DFT results

Measurements on MgTa2O6 (P42/mnm) find a static permittivity of 30.3 (ceramic, at microwave frequency).
Task: estimate the GGA-PBEsol result for magnesium ditantalate (Amm2, #38).
Answer: static dielectric constant ε0 6.2